When a Zn atom (neighbours O at 1.92, 1.98, 2.02 and 2.04 Å; nearest metal Ga at 2.89 Å; 4.64 Å from the defect) at an O vacancy holding two H (charge +1; as H2; the missing O was bonded to 3 Ga; nearest metals Ga at 1.9 Å, Ga at 2.4 Å, Ga at 2.8 Å, Ga at 3.0 Å and Ga at 3.2 Å) in amorphous In-Ga-Zn oxide (In:Ga:Zn = 1:4:1) is calculated with LAK on r2SCAN geometries (remark: a learned potential made the glass; this form is never the stable one in HSE06), the spin-up minus spin-down s-electron count in the atomic PAW sphere is 0.002 electrons, the p-electron spin moment of the atom within its PAW sphere is 0.001 electrons and the on-site d spin population (PAW sphere) is 0.001 electrons.
We ran r2SCAN with spin–orbit coupling on ReNbSi (P-62m) (r2SCAN-optimized geometry) and found that its ρ₀λ product along a (constant mean free path approximation) is 27.9 ×10⁻¹⁶ Ω m², its ρ₀λ product along c (constant mean free path approximation) is 11.4 ×10⁻¹⁶ Ω m² and its ρ·λ (constant-MFP model, with ρ taken as 3/Tr σ) is 18.8 ×10⁻¹⁶ Ω m².
When the reaction O-H* + Ru(EtCp)2 → O-Ru(EtCp)* + EtCpH (Ru(EtCp)2 = bis(ethylcyclopentadienyl)ruthenium) at a full inhibitor layer of bis(dimethylamino)dimethylsilane (bound by SiMe2(NMe2)2 + H* → SiC4H12N* + C2H7N; 2.0 per nm²), less one molecule per cell, on amorphous TiO2 with 4.1 OH per nm² (1.46 nm² cell, gas at 10 Pa) is calculated with transition-state theory on optB88-vdW//r2SCAN+rVV10 (remark: not checked against measurements; from a constrained structure, not a true saddle; one patch of a glass that a learned potential made; with estimated vibrations), the log10 of the site-normalized net reaction rate in s⁻¹ at 150 °C, with competing channels neglected is -11.5, the log10 of the site-normalized net reaction rate in s⁻¹ at 250 °C, with competing channels neglected is -8.8 and the log10 of the site-normalized net reaction rate in s⁻¹ at 350 °C, with competing channels neglected is -6.8.
We ran RPBE//rev-vdW-DF2 on RhH(CO)<sub>2</sub>(ads) → RhH(CO)(ads) + CO(ads) on Rh(111) (remark: this method puts whole depositions too far uphill) and found that its surface reaction energy ΔE, each adsorbate in its own cell is 0.05 eV.
We ran PBEsol (partly with r2SCAN force constants) + T-matrix and Boltzmann transport on B on P's site in zinc-blende GaP (F-43m) (charge -2, no free-carrier scattering, 1e20 defects/cm³) (remark: the same calculation in r2SCAN missed its lab check on dopants that give free carriers; the defect's scattering is probably a little low) and found that its k<sub>L</sub> (T = 300 K, boundary scattering length 20 nm) is 7.04 W/m·K, its k<sub>L</sub> (T = 300 K, boundary scattering length 100 nm) is 17.2 W/m·K and its k<sub>L</sub> (T = 300 K, boundary scattering length 1000 nm) is 41.8 W/m·K.
When the reaction CH3NH* → CH3N* + H* on Al-terminated θ-CuAl2(001) is calculated with r2SCAN+rVV10//rev-vdW-DF2 (remark: not checked against measurements), the surface reaction energy ΔE, each adsorbate in its own cell is -0.02 eV.
When the product complex of the gas-phase reaction Hf(MeCp)2(CH3)2 + Si(OH)2(OSiH3)2 → Hf(OSi(OH)(OSiH3)2)(MeCp)(CH3)2 + MeCpH (singlet; second reactant: a molecular model of a geminal silanol; surface modeled: silica; MeCpH: 1-methylcyclopentadiene) is calculated with ωB97X-D3(BJ), the distance between the H and C atoms that become bonded in the reaction is 1.10 Å and the H-C Mayer bond order (bond formed by the reaction) is 0.89.
When the V<sub>N</sub>–Cd<sub>Ga</sub> pair in wurtzite GaN (P6<sub>3</sub>mc) (total spin moment of 0 μB in the +2 charge state and 1 μB in the +1 charge state) is calculated with DFT-r2SCAN (remark: one charge is never the lowest (negative U); such values missed their lab check), the E<sub>rel</sub> (q = +2, from the q = +1 geometry) is 0.66 eV, the Huang–Rhys factor in charge state +2, starting from the geometry of charge state +1 is 36, the 1D effective phonon energy ħΩ, charge +2, +2/+1 CCD is 15 meV, the E<sub>rel</sub> (q = +1, from the q = +2 geometry) is 0.84 eV, the Huang–Rhys factor in charge state +1, starting from the geometry of charge state +2 is 43 and the 1D effective phonon energy ħΩ, charge +1, +2/+1 CCD is 17 meV.